Computed values

r2SCAN ΔSCF on r2SCAN+rVV10 geometries predicts that a Ta atom (in Cl4Ta; bonded to 4 Cl, and to 2 O of the surface) of reacted TaCl5 (split into Cl4Ta (on Mo and O) and Cl (on Mo)) on (110) surface of molybdenum with a 2×1 superstructure of oxygen in threefold hollows at half-monolayer coverage (θ = 0.89 nm⁻²) (remark: not checked against measurements; other products may be lower; less sure for a transition metal in a compound) has a core-level Ta 4f7/2 binding-energy shift (relative to Ta bonded to 5 Cl in gaseous TaCl5, after adding the adsorbate-free surface's work function) of -3.55 eV, an initial-state part of the Ta 4f7/2 shift (relative to Ta bonded to 5 Cl in gaseous TaCl5, after adding the adsorbate-free surface's work function) of -0.55 eV and a final-state (screening) part of the Ta 4f7/2 shift (relative to Ta bonded to 5 Cl in gaseous TaCl5, after adding the adsorbate-free surface's work function) of -3.00 eV.
PBEsol ΔSCF on r2SCAN+rVV10 geometries predicts that a surface Ta atom (bonded to 5 N, and to F of the adsorbate; 0.6 Å below the adsorbate-free surface's top heavy atom; one of 4 alike) beside intact adsorbed MoF6 on clean cubic TaN(100) in a distorted geometry (θ = 0.65 nm⁻²) (remark: its lab check passed, but had no case like this; the thin slab distorts; the surface is metastable, as it has a lower form; the slab is probably too thin, so it may be 0.4 eV off; at best metastable, as a reacted form is lower) has a core-level Ta 4f7/2 binding-energy shift (relative to the substrate's own line) of 0.04 eV.